DFT results

Within PBEsol on r²SCAN geometries, Sn diffusion via vacancies in Ta$_2$AlC (tantalum aluminum carbide) [P6$_3$/mmc] (on Al's site, paired with a vacancy of Al) (remark: the same calculation in r2SCAN missed its lab check; diffusion in real samples may be far faster) is found to have a Q with thermal equilibrium vacancies (relative to bulk Al) of 3.41 eV. Within optB86b-vdW on r²SCAN geometries, Cd diffusion via vacancies in RhAl intermetallic [Pm$\bar{3}$m] (on Rh's site, paired with a vacancy of Rh, rich limits set by the pure elements or spontaneous vacancies, ignoring other compounds) (remark: the same calculation in r2SCAN missed its lab check; may not be converged with the cell's size; an upper bound; diffusion in real samples may be far faster) is found to have a diffusion activation energy at the equilibrium vacancy concentration under Rh-rich conditions of 4.81 eV and a diffusion activation energy at the equilibrium vacancy concentration under Al-rich conditions of 3.08 eV. In diffusion via vacancies in NbN (niobium nitride) [P$\bar{6}$m2] (on N's site, paired with a vacancy of N, rich limits set by the pure elements or spontaneous vacancies, ignoring other compounds) was studied in RPBE on r²SCAN geometries (remark: the same calculation in r2SCAN missed its lab check; diffusion in real samples may be far faster), where its diffusion activation energy at the equilibrium vacancy concentration under Nb-rich conditions equals 4.15 eV and its diffusion activation energy at the equilibrium vacancy concentration under N-rich conditions equals 6.06 eV. Ga diffusion via vacancies in NbSi$_2$ (niobium silicide) [P6$_2$22] (on Si's site, paired with a vacancy of Si, rich limits set by the pure elements or spontaneous vacancies, ignoring other compounds) was studied in optB86b-vdW on r²SCAN geometries (remark: the same calculation in r2SCAN missed its lab check; diffusion in real samples may be far faster), where its diffusion activation energy at the equilibrium vacancy concentration under Nb-rich conditions equals 2.33 eV and its diffusion activation energy at the equilibrium vacancy concentration under Si-rich conditions equals 3.13 eV. Within RPBE on r²SCAN geometries, Au diffusion via vacancies in OsAl intermetallic [Pm$\bar{3}$m] (on Al's site, paired with a vacancy of Al, rich limits set by the pure elements or spontaneous vacancies, ignoring other compounds) (remark: the same calculation in r2SCAN missed its lab check; a lower, disordered structure isn't counted; an upper bound; diffusion in real samples may be far faster) is found to have a diffusion activation energy at the equilibrium vacancy concentration under Os-rich conditions of 5.28 eV and a diffusion activation energy at the equilibrium vacancy concentration under Al-rich conditions of 6.01 eV. Ni diffusion via vacancies in VN (vanadium nitride) [P$\bar{6}$m2] (on V's site, paired with a vacancy of V, rich limits set by the pure elements or spontaneous vacancies, ignoring other compounds) was studied in RPBE on r²SCAN geometries (remark: the same calculation in r2SCAN missed its lab check; diffusion in real samples may be far faster), where its diffusion activation energy at the equilibrium vacancy concentration under V-rich conditions equals 5.79 eV and its diffusion activation energy at the equilibrium vacancy concentration under N-rich conditions equals 3.85 eV.